Simulation summary

We ran HSE06 on Pt4CoAl5 (P4/mmm) and found that its lowest optical phonon frequency at Γ (imaginary shown as negative) is 42.63 1/cm. We ran GGA-PBEsol on Nb$_{5}$Mn$_{2}$ (I4/mmm) (cell parameters taken from Ta$_{2}$Nb$_{5}$) and found that its DOS within ~0.2 eV of E$_{F}$ is 1.390 states/eV per atom, its degree of spin polarisation around E$_{F}$ is -10.37 % and its largest local magnetic moment (spin contribution) is 2.641 μB.